With DFT (LDA), we obtain for VSi$_2$ in Fddd, No. 70 (remark: doubtful: it includes the strain energy of another functional's geometry) an energy relative to the P6422 structure of 25.35 meV/atom.